Computed values

We ran r2SCAN+rVV10 shifted to the HSE06 gap on Rb3TbAc2Se6 (C2/m) and found that its refractive index at 589 nm (perpendicular to the ab plane) is 2.22, its refractive index at 589 nm (along b) is 2.35 and its refractive index at 589 nm (along a) is 2.35. When β-PtO2 is calculated with r2SCAN shifted to the HSE06 gap, the refractive index at 589 nm (along a) is 4.18, the refractive index at 589 nm (along b) is 4.45 and the refractive index at 589 nm (along c) is 4.30. We ran r2SCAN+U shifted to the HSE06 gap on CsFeOsO6 (P312) and found that its refractive index at 589 nm (across c) is 2.88 and its refractive index at 589 nm (along c) is 2.35. We ran r2SCAN shifted to the HSE06 gap on CsB3O5 (P2_12_12_1) and found that its refractive index at 589 nm (along a) is 1.57, its refractive index at 589 nm (along b) is 1.60 and its refractive index at 589 nm (along c) is 1.56. When Na2HgSnCl6 (R3) is calculated with r2SCAN+rVV10 shifted to the HSE06 gap, the refractive index at 589 nm (across c) is 2.10 and the refractive index at 589 nm (along c) is 2.11. We ran r2SCAN shifted to the HSE06 gap on CaBi6O4(AsO4)4 (P-1) and found that its refractive index at 589 nm (at 25° from b) is 2.09, its refractive index at 589 nm (at 57° from a) is 2.13 and its refractive index at 589 nm (at 28° from c) is 2.14. When Tl2MnCrBr6 (I4/m) is calculated with r2SCAN+U+rVV10 shifted to the HSE06 gap, the refractive index at 589 nm (across c) is 2.13 and the refractive index at 589 nm (along c) is 2.09. When Li2Sr3Zn2P4 (P-3m1) is calculated with r2SCAN shifted to the HSE06 gap, the refractive index at 589 nm (across c) is 3.15 and the refractive index at 589 nm (along c) is 3.21.